Calculated properties

crystal & symmetry & case & theory & remark & result \\
\hline
MgTeO3 & Pnma & - & r2SCAN+rVV10 & - & magnetic moment per atom 0.00 μB per atom \\
RbPbBiF6 & P-6 & - & r²SCAN & - & formation energy from the elements -2.69 eV per atom \\
Y$_{2}$BrF$_{5}$ & P2$_{1}$/c, monoclinic & - & r2SCAN+rVV10 & - & ε$_{STH}$ − ε$_{VBM}$ 2.44 eV; energy gain upon hole self-trapping 0.89 eV \\
solute Mg in host Cu (T = 575 °C, +0.4 GPa applied) & - & - & VASP (PBE) & positive pressure is hydrostatic tension & solute–vacancy exchange barrier 0.315 eV; relaxation volume per solute atom 6.16 Å3; hopping attempt frequency 5.78 THz; decimal logarithm of the solute diffusion coefficient in square centimetres per second -12.08 \\
GaSb–AlSb alloy (40% AlSb) doped with Be to 10^18.2 cm⁻³, grown at 400 °C, anion share 0.6 and a hydrogen partial pressure of 10^−3 bar, with a post-growth anneal at 350 °C & - & - & our DFT code (r2SCAN) & - & log10 hole carrier concentration (cm-3) 18.20; acceptor level measured from the valence-band edge 0.0177 eV; solute supersaturation Δμ -0.431 eV \\
Ca3WO6 & P21/c & - & r2SCAN+U, scaled to measurement & - & Mn²⁺ emission energy (r2SCAN+U) 1.77 eV \\
Ir-Ga-Al compound Ir$_{4}$GaAl$_{3}$ & I4/mmm, tetragonal & - & r²SCAN & - & magnetic moment per atom 0.00 μB per atom \\
Zr3Tl2N2 & P63mc & (0001) surface & r2SCAN+rVV10 & - & surface energy γ 0.59 J/m^2 \\
CsCuAu2S2 & C2/m & anion: S & r2SCAN+rVV10 & - & ΔE$_{hydrolysis}$ (to H$_{2}$S) 0.20 eV per H₂O \\
2H-CdI$_{2}$ (0001) surface & - & - & r2SCAN+rVV10 & - & ionisation energy 6.61 eV \\
Bi(IO$_{3}$)$_{2}$Cl & C2, monoclinic & - & HSE06 & - & calculated smallest direct gap 4.17 eV \\
platinum lead phosphide (Pt$_{5}$PbP) & P4/mmm, tetragonal & (111) face & r²SCAN & - & surface energy γ 1.02 J/m^2 \\